{"formula": "Hf3Ta on amorphous Al2O3", "xc": "r²SCAN", "remark": "a learned potential made the glass; this method failed a lab check: effective work function on HfO₂", "effective work function [eV]": 3.585}